{"formula": "Al6Ni6Ti", "sg": "Immm", "xc": "DFT (r2SCAN)", "ρλ product along the least favorable axis [×10⁻¹⁶ Ω m²]": 28.2, "current spin polarisation P [%]": -4}
{"formula": "CuPt3Sb4Sr2", "sg": "P-4m2", "xc": "DFT (r2SCAN)", "ρλ product along the least favorable axis [×10⁻¹⁶ Ω m²]": 31.1}
{"formula": "Mn3Pd12V", "sg": "P4/mmm", "xc": "DFT (r2SCAN)", "ρλ product along the least favorable axis [×10⁻¹⁶ Ω m²]": 20.2, "current spin polarisation P [%]": 18}
{"formula": "Pd7ZnSb2As2", "sg": "I4/mmm", "xc": "DFT (r2SCAN)", "ρλ product along the least favorable axis [×10⁻¹⁶ Ω m²]": 37.5}